With GGA-PBEsol, we obtain for the band of the N-C stretch of CH2 bonded to C and N (mixed with the N-C stretch of CH3 bonded to N; 2 modes per cell) at the reacting site after the step N-H* + Hf(NEtMe)4 → N-Hf(NEtMe)3* + HNEtMe on AlN(10-10), with one NH2 on each top Al and one H on each top N (0.9 nm² cell) (remark: the product may have lower forms) a harmonic band position averaged over modes with intensities as weights of 1146 1/cm. With rev-vdW-DF2 on r2SCAN+rVV10 geometries, we obtain for one triplet O2 molecule in amorphous phase of TiSi2O6 (at one cell's bottleneck, in a ring of 3 Ti, 4 Si and 7 O atoms, centred 2.33 Å from the nearest atom of the undisturbed glass, closest contact O to O 2.46 Å) (remark: not checked against measurements; a learned potential made the glass; the search can miss sites where the gas takes an electron or reacts) a permeation barrier (highest point on the lowest-barrier path through the glass, relative to the free gas) of 0.96 eV and an activation energy for diffusion, from the most stable site to the top of the easiest path through the glass of 1.07 eV. With rev-vdW-DF2 + harmonic transition-state theory, we obtain for outward diffusion of O at the Co/Si-terminated CoSi(100) surface (the most weakly bound atom of an adsorbed layer of 10.3 O atoms/nm² (8 per cell), with the others left on the surface, from its most stable site up to 2.15 Å deep to that on the surface) (remark: not checked against measurements; the highest saddle may be that of a move along the surface; the saddle leads to a state with another adatom moved) a log₁₀(k/s⁻¹) at 200 °C of 10.8, a log₁₀(k/s⁻¹) at 300 °C of 11.2 and a log₁₀(k/s⁻¹) at 400 °C of 11.5. Calculations on a surface O atom (bonded to H and Hf, and to Ga of the adsorbate; 0.1 Å above the adsorbate-free surface's top heavy atom) beside the adsorbed product of the step O-H* + GaEt3 → O-GaEt2* + C2H6 on hydroxylated monoclinic HfO2(-111), with 2.3 terminal OH and 2.3 bridging OH per nm² (coverage 0.76 per nm²) with HSE06 ΔSCF on r2SCAN+rVV10 geometries (remark: its lab check passed, but had no case like this; the product may have lower forms) yield an E_B(O 1s) (adsorbate-free surface E_vac = 0, calibrated to one experimental line) of 536.77 eV and an O 1s relative binding energy (substrate line set to zero) of 1.57 eV. With RPBE at r2SCAN's lattice, we obtain for the (Y_Zr–N_O) defect complex in m-zirconia (C1-symmetric defect at the 3-fold O site, q = +3) a mean N–O distance (defect N to 2 O neighbours) of 1.370 Å. Calculations on an individual Rh atom on the (0001) surface of Mg with RPBE (remark: the same calculation in r2SCAN+rVV10 missed its lab check on barriers) yield an adatom migration barrier for hopping in the most favourable direction of 0.199 eV. Calculations on solid In2(dmae)2(Me)4 (molecular crystal, space group Pna21) with r2SCAN+rVV10//rev-vdW-DF2 (remark: the same calculation in rev-vdW-DF2 missed its lab check on differences between like compounds; melting and decomposition are ignored) yield a log₁₀[p_vap(25 °C)/Pa] of -3.5, a log₁₀[p_vap(50 °C)/Pa] of -1.9, a log₁₀[p_vap(100 °C)/Pa] of 0.8, a log₁₀[p_vap(150 °C)/Pa] of 2.8 and a sublimation temperature T_sub at a vapour pressure of 1 mmHg of 405 K. With PBEsol on HSE06 geometries, we obtain for the (V_N–Si_B) defect complex in h-boron nitride in P63/mmc (at the measured lattice, charge +1, spin 1/2, about C2 symmetry, nucleus: B with 3 N at 1.42 to 1.45 Å, 2.48 Å from the atom with the most spin, mean of 2 alike) a ¹¹B isotropic HFCC of 7.20 MHz, a dipolar hyperfine coupling T of ¹¹B (A∥ = a_iso + 2T) of 1.08 MHz, a ¹¹B quadrupolar coupling constant C_Q of 3.54 MHz and a spin-up minus spin-down electron count in the atom's Voronoi cell of 0.007 electrons.